Computed values

When C4Te6 (P21/c) (at 2 GPa) is calculated with DFT (LDA), the calculated E<sub>gap</sub> is 0.00 eV.